DFT results

Compound & Space group & Theory & Strong-absorption onset (α = 10 μm⁻¹) [eV] & 589 nm reflectivity [%] & Index of refraction n for 589 nm light & Extinction coefficient k at 589 nm & Index of refraction n for 193 nm light & Extinction coefficient k at 193 nm & observed \\
\hline
Sb2S3 & R-3c & HSE06 & 2.381 & 33.44 & 3.740 & 0.090 & 1.201 & 2.219 & Sb2S3 (amorphous): refractive index 2.943 (at 800 nm, ellipsometry) \\
MgCs₂SiTeSe₃ & Cm, no. 8 & r²SCAN & 3.464 & 15.96 & 2.331 & 0.000 & 2.021 & 1.952 & - \\